(110)-oriented silicon with hydrogen surface termination outside the reaction site, band of the bend of SiH bonded to three Si (mixed with the bend of SiH bonded to Ge and two Si; one mode per cell) at the reacting site before the step SiH2Cl2(g) → SiHCl2* + H* (at two bonded surface atoms (bare Ge and bare Ge)), 1.3 nm² cell; rev-vdW-DF2 (remark: not checked against measurements); I_IR per cell (E ⊥ surface): 0.0 km/mol
NH₂/NH-terminated β-Si₃N₄(0001) (6.0 NH₂ nm⁻², 6.0 NH nm⁻²), band of the scissor of NH2 bonded to Hf and Si (the lower in wavenumber of 2 such; 2 modes per cell) at the reacting site after the step N-H* + Hf(OMe)4 → N-Hf(OMe)3* + MeOH, 1.5 nm² cell; DFT (PBEsol) (remark: not checked against measurements; the product may have lower forms); I_IR per cell (E ⊥ surface): 31 km/mol
adsorbate-free α-Al₂O₃(0001), band of the symmetric C-H stretch of CH3 bonded to Si (3 modes per cell) at the reacting site after the step SiMe3(NMe2) → SiMe3* + NMe2*, 1.4 nm² cell; r2SCAN+rVV10 (remark: not checked against measurements; the product may have lower forms); I_IR per cell (E ⊥ surface): 16 km/mol
α-cristobalite SiO2(101) with 4.9 NH2 per nm², band of the symmetric N-H stretch of weakly hydrogen-bonded NH2 bonded to Si (the higher in wavenumber of 2 such; 4 modes per cell), 1.6 nm² cell; r2SCAN+rVV10 (remark: not checked against measurements; one of several forms of this termination); I_IR per cell (E ⊥ surface): 2.1 km/mol
H-saturated Ge(100)-2×1 (two H per dimer, one on each Ge), band of the symmetric C-H stretch of CH3 bonded to N (mixed with the C-H stretch of CH2 bonded to C and N; the higher in wavenumber of 2 such; one mode per cell) at the reacting site after the step Ge-H* + Hf(NEtMe)4 → Ge-Hf(NEtMe)3* + HNEtMe, 1.3 nm² cell; DFT (PBEsol) (remark: not checked against measurements; the product may have lower forms; rough, from few k-points); in-plane infrared intensity I_x + I_y per cell: 27 km/mol
saturated AlN(101̄0) with one Al–NH₂ bond per topmost Al and one N–H bond per topmost N, band of the scissor of NH2 bonded to Al (mixed with the scissor of NH2 bonded to Al and Mo; 5 modes per cell) at the reacting site after the step N-H* + MoO2Cl2 → N-MoO2Cl* + HCl, 0.9 nm² cell; DFT (PBEsol) (remark: not checked against measurements; the product may have lower forms); I_IR per cell (E ⊥ surface): 48 km/mol
clean (1̄11) facet of m-HfO₂, band of the Mo-Cl stretch of Cl bonded to Mo (one mode per cell) at the reacting site after the step MoO2Cl2 → MoO2Cl* + Cl*, 1.3 nm² cell; rev-vdW-DF2 (remark: not checked against measurements; the product may have lower forms); I_IR per cell (E ⊥ surface): 31 km/mol